Computed values

formula, case, theory, remark, log10 of the high-pressure-limit rate constant (cm³ molecule⁻¹ s⁻¹) at 100 °C, log10 of the high-pressure-limit rate constant (cm³ molecule⁻¹ s⁻¹) at 200 °C, log10 of the high-pressure-limit rate constant (cm³ molecule⁻¹ s⁻¹) at 300 °C, log10 of the high-pressure-limit rate constant (cm³ molecule⁻¹ s⁻¹) at 400 °C
vapor-phase ligand metathesis of MoHF₅ with SiH₄ giving MoH₂F₄ and SiH₃F, -, transition-state theory with Eckart tunneling on CCSD(T)//ωB97X-D3(BJ), "not checked against measurements; a lower saddle may exist; its basis overbinds saddles with such heavy atoms, so the barrier is probably too low", -21.5, -19.8, -18.6, -17.7
gas-phase ligand exchange Ti(N(CH3)2)3Cp + AlH3 → TiH(N(CH3)2)3 + AlH2Cp, -, transition-state theory with Eckart tunneling on PW6B95-D3(BJ)//ωB97X-D3(BJ), not checked against measurements, -15.7, -14.8, -14.6, -14.5
Zr(OH)₂Cl₂ + H₂O → Zr(OH)₃Cl + HCl (gas-phase protonolysis), -, transition-state theory with Eckart tunneling on CCSD(T)//ωB97X-D3(BJ), "the same calculation in ωB97M-V missed its lab check on rates; its basis overbinds saddles with such heavy atoms, so the barrier is probably too low", -16.7, -15.9, -15.4, -15.0
the gas-phase ligand exchange Ir(cod)Cp + Al(CH3)3 → Ir(CH3)(cod) + Al(CH3)2Cp, "cod: 1,5-cyclooctadiene", transition-state theory with Eckart tunneling on ωB97M-V//ωB97X-D3(BJ), "not checked against measurements; in ωB97M-V at 300 °C it's limited by the products' separation, so only an upper bound; part of the path wasn't followed, so the barrier may be higher", -33.9, -28.4, -24.9, -22.4
WO(NH₂)₃F + NH₃ → WO(NH₂)₄ + HF (gas-phase protonolysis), -, transition-state theory with Eckart tunneling on PBE0-D3(BJ)//ωB97X-D3(BJ), the same calculation in ωB97M-V missed its lab check on rates, -24.7, -21.5, -19.7, -18.6
the gas-phase ligand exchange SnH2(CH3)2 + BH3 → SnH3(CH3) + BH2CH3, -, transition-state theory with Eckart tunneling on PBE0-D3(BJ)//ωB97X-D3(BJ), not checked against measurements, -16.0, -15.4, -15.0, -14.7
the gas-phase protolysis BCl2OH + H2O → BCl(OH)2 + HCl, -, transition-state theory with Eckart tunneling on PW6B95-D3(BJ)//ωB97X-D3(BJ), the same calculation in ωB97M-V missed its lab check on rates, -20.2, -18.8, -17.9, -17.2
the gas-phase ligand exchange SiH2I2 + SiCl(CH3)3 → SiHClI2 + SiH(CH3)3, -, transition-state theory with Eckart tunneling on r²SCAN-D4//ωB97X-D3(BJ), not checked against measurements, -38.8, -33.9, -30.6, -28.3